Compound & Symmetry & System & Method & Remark & E_surf [J/m2] & observed \\
\hline
CaPd2Sn & Pmmn & (100) surface, 11.4 Å film & DFT (PBEsol) & - & 1.03 & - \\
GaCuZr (010) & Pnma, #62 & film thickness 8.3 Å & GAM & doubtful: it includes the strain energy of another functional's geometry & 1.86 & - \\
NbVC & C2/m & (010) surface, 6.0 Å film & DFT (PBEsol) & - & 3.30 & - \\
PtRu₂Ti₃ (101) & P4/mmm, #123 & film thickness 5.9 Å & r²SCAN+rVV10+SOC & - & 2.87 & - \\
Y₂BaO₂ (101) & I4/mmm, #139 & film thickness 7.7 Å & HSE06 hybrid DFT & doubtful: it includes the strain energy of another functional's geometry & 0.66 & - \\
Mo₂CSi (112̄0) & P6̄m2, #187 & film thickness 4.4 Å & PET-MAD-S 1.6 (machine-learned potential) & - & 2.81 & - \\
NiRu₃Y₄ (100) & I4/mmm, #139 & film thickness 11.9 Å & DFT (PBEsol) & - & 1.62 & - \\
In₂GeSTe₂ (110) & I4mm, #107 & film thickness 11.8 Å & PET-OMAD-S (machine-learned potential) & - & 0.19 & - \\
AgTaHf (110) & P4/nmm, #129 & film thickness 14.4 Å & PET-OMat-S (machine-learned potential) & - & 1.75 & - \\
In₃Pt₂ (0001) & P3̄m1, #164 & film thickness 5.5 Å & PET-OMAD-S (machine-learned potential) & - & 0.93 & - \\
CrNb (110) & Pm3̄m, #221 & film thickness 4.3 Å & DFT-LDA & doubtful: it includes the strain energy of another functional's geometry & 3.04 & - \\
Sr2MgSn & Fm-3m & (110) surface, 17.0 Å film & DFT-LDA & doubtful: it includes the strain energy of another functional's geometry & 0.64 & - \\
Sc2RuZn2 & I4/mmm & (110) surface, 9.1 Å film & PET-MAD-S 1.6 (machine-learned potential) & - & 1.51 & - \\
Ru₅Ti₄Si (101) & P4/mmm, #123 & film thickness 11.9 Å & PET-OMAD-S (machine-learned potential) & - & 3.02 & - \\
GaZnAu₂La (100) & I4̄m2, #119 & film thickness 6.5 Å & DFT (PBEsol) & - & 1.16 & - \\
Sn₂PbK₂Se₄ (010) & C2/m, #12 & film thickness 8.3 Å & DFT-LDA & doubtful: it includes the strain energy of another functional's geometry & 0.38 & - \\
CoSc₅ (100) & C2/m, #12 & film thickness 20.3 Å & r2SCAN meta-GGA & - & 1.16 & - \\
VW3Cr4 & P4/mmm & (110) surface, 4.2 Å film & SevenNet-l3i5 (machine-learned potential) & - & 3.04 & - \\
AlNiHf₄ (101) & P4/mcc, #124 & film thickness 4.1 Å & DFT (PBEsol) & - & 1.99 & - \\
Fe (101̄0) & P6/mmm, #191 & film thickness 7.8 Å & MEAM (force field) & - & 2.04 & Fe (bcc, Im-3m): mean surface energy = 2.1 J/m² \\
Pd₄LaGe₂ (001) & P4₂/mnm, #136 & film thickness 5.9 Å & HSE06 hybrid DFT & doubtful: it includes the strain energy of another functional's geometry & 1.34 & - \\
V₂TaGe₆ (001) & C222, #21 & film thickness 6.6 Å & DFT (PBEsol) & - & 1.80 & - \\
Ru & R-3m & (11-20) surface, 5.4 Å film & MACE-MPA-0 (machine-learned potential) & - & 3.00 & - \\
InCu₃ (0001) & P6₃/mmc, #194 & film thickness 10.7 Å & r²SCAN+D3(BJ) & doubtful: it includes the strain energy of another functional's geometry & 1.56 & - \\
In3Al2P5 & Cm & (010) surface, 4.0 Å film & r²SCAN+D4 & - & 0.76 & - \\
SnCu₄Au₄ (001) & I4/m, #87 & film thickness 6.5 Å & r2SCAN meta-GGA & doubtful: it includes the strain energy of another functional's geometry & 0.96 & - \\
Cu8Sb & I4/mmm & (110) surface, 11.0 Å film & HSE06 hybrid DFT & doubtful: it includes the strain energy of another functional's geometry & 1.49 & - \\
ordered IrIn₀.₅Ga₀.₅ (110) & P4/mmm, #123 & film thickness 8.4 Å & HSE12s+SOC & doubtful: it includes the strain energy of another functional's geometry & 1.80 & - \\
Cu₄Au₅Ge (110) & P4/mmm, #123 & film thickness 6.6 Å & PET-OMat-S (machine-learned potential) & - & 0.89 & - \\
BaHAt (100) & P4/nmm, #129 & film thickness 14.2 Å & r²SCAN+SOC & doubtful: it includes the strain energy of another functional's geometry & 0.37 & - \\
Co₅Rh₄ (100) & I4/mmm, #139 & film thickness 7.7 Å & MACE-MPA-0 (machine-learned potential) & - & 2.33 & - \\
Al₄FeLa (001) & Pmma, #51 & film thickness 20.7 Å & SevenNet-l3i5 (machine-learned potential) & - & 0.82 & - \\